An ordered monolayer of the carboxylic acid C7H6O2 (R-COOH → RCOO* + ½ H2, R = phenyl) on bare Ti(0001) substrate (3.37 molecules/nm², 1 per cell) was studied in rev-vdW-DF2 (remark: not checked against measurements; r2SCAN+rVV10's magnetism here may be an artefact), where its work function of the surface without the monolayer equals 4.58 eV.

Sc on Al's site next to interstitial H in wurtzite AlN in P63mc (net spin 0 μB at charge +1 and 1 μB at charge 0, in a metastable form at charge +1) was studied in r²SCAN + one-dimensional multiphonon theory with HSE06 coupling (remark: one charge is never the lowest (negative U); the carrier moves to other atoms on the way, and a lower barrier may exist; one vibration describes it poorly; other routes probably dominate; such values missed their lab check badly, and real capture can be far faster), where its electron capture cross section by direct multiphonon emission at room temperature for the defect in charge state +1 equals 1.8e-17 cm².

The reaction Sn* + NH3(g) → Sn(NH3)* at a top Sn atom (originally bonded to 5 O and 1 F) on surface-fluorinated rutile-type SnO2(110) with an areal F density of 9.3 nm⁻² (in-plane supercell area: 1.29 nm2) was studied in RPBE//r²SCAN+rVV10 (remark: not checked against measurements; a state may be metastable; sensitive to the slab's thickness), where its ΔE_rxn for the ligand-uptake step equals -0.23 eV.

Within HSE06 on r²SCAN+rVV10 geometries, planar-constrained hexagonal h-GaN with 16.7% of the cations replaced by Be and 16.7% by Ti (relaxed lattice parameters and positions (zero stress), one Ga32Be8Ti8N48 SQS, no configurational averaging) (remark: not checked against measurements) is found to have a VBM position with the wurtzite VBM as zero, anion-aligned of 0.80 eV and a conduction band edge position relative to the wurtzite conduction band edge, aligned at the anions of -0.15 eV.